Calculated properties

1. sodium copper fluoride (NaCuF3) (No. 14): r²SCAN+U average partial charge on sodium by Bader partitioning 0.91 e, average partial charge on copper by Bader partitioning 1.43 e, average partial charge on fluorine by Bader partitioning -0.78 e